Calculated properties

1. rock-salt YN, +1.5% biaxial strain in the (001) plane, other dimensions held: HSE06 hybrid DFT (remark: without LO-TO splitting) top zone-centre optical mode 220 cm⁻¹
2. Ge3C in R-3m, +2.4% biaxial strain in the (0001) plane, other dimensions held: r2SCAN meta-GGA (remark: without LO-TO splitting) top zone-centre optical mode 631 cm⁻¹
3. AuCuPt₂ in I4/mmm: DFT (PBEsol) (remark: without LO-TO splitting) top zone-centre optical mode 194 cm⁻¹
4. AlAsSiSe in P3m1: r2SCAN+D3(BJ) (remark: without LO-TO splitting) top zone-centre optical mode 503 cm⁻¹